WC gives Cd$_{4}$SeTe$_{3}$ (Cmmm) a volume of 26.1 Å³/atom. GGA-PBEsol predicts that Ru3CdAl4 (Pmmm) has a volume of 14.0 Å³/atom. GGA-PBEsol gives Ge$_{3}$Sn (P3m1) a volume of 25.6 Å³/atom. PET-MAD-S 1.6+D3(BJ) (machine-learned potential) predicts that Al$_{2}$PSb (R3m) (at 2 GPa) has a volume of 23.7 Å³/atom. DFT-LDA predicts that Sr$_{2}$CaBN$_{3}$ (P4/mmm) has a volume of 15.6 Å³/atom. rVV10 gives SnSi$_{2}$Ge$_{3}$ (Cm) (+1% biaxial strain in the (001) plane) a volume of 25.5 Å³/atom. TM gives SrPbCu$_{4}$O$_{4}$ (I$\bar{4}$m2) (remark: doubtful: the cell isn't fully relaxed) a volume of 14.5 Å³/atom. MACE-MPA-0 (machine-learned potential) predicts that LaNiRuSn$_{2}$ (I$\bar{4}$m2) has a volume of 21.9 Å³/atom. DFT-LDA gives Ga$_{2}$Al$_{2}$BN$_{5}$ (R3m) a volume of 9.7 Å³/atom. GGA-PBEsol predicts that L12 AuPd$_{3}$ (Pm$\bar{3}$m) has a volume of 15.1 Å³/atom. PET-OMat-S (machine-learned potential) predicts that FeNiCu2 (P4mm) has a volume of 11.5 Å³/atom. GGA-PBEsol gives In$_{7}$P$_{2}$As$_{3}$Sb$_{2}$ (R3m) (-1.5% uniaxial strain along [1-100]) a volume of 29.0 Å³/atom. vdW-DF2 gives KSnFI2 (P21/m) a volume of 35.9 Å³/atom. r²SCAN predicts that Nb$_{10}$SnPb (C2/m) (-0.75% uniaxial strain along [100]) has a volume of 18.6 Å³/atom. GFN1-xTB (tight binding) gives Ga$_{2}$Al$_{3}$As$_{5}$ (R3m) a volume of 22.6 Å³/atom. HSE gives AuInI4 (I-4) a volume of 44.9 Å³/atom. GGA-PBEsol gives Na$_{2}$LiSb (P6$_{3}$/mmc) a volume of 25.4 Å³/atom. r²SCAN gives AgSn$_{2}$Sb (R$\bar{3}$m) a volume of 26.2 Å³/atom. GGA-PBEsol predicts that Ag$_{2}$Ga$_{2}$TeS$_{3}$ (C2) has a volume of 22.9 Å³/atom. HISS gives LaPd$_{4}$Zn (Cmmm) (-1.5% biaxial strain in the (100) plane) a volume of 18.0 Å³/atom. HSE gives Cs$_{3}$TlF$_{4}$ (R3m) (+2% biaxial strain in the (0001) plane) a volume of 27.9 Å³/atom. LAK predicts that RuGe (Pm$\bar{3}$m) has a volume of 14.2 Å³/atom. HISS+SOC predicts that LiTaSe$_{3}$ (R3c) has a volume of 21.8 Å³/atom. GGA-PBEsol predicts that Sc$_{4}$PS$_{3}$ (Pm$\bar{3}$m) has a volume of 17.3 Å³/atom.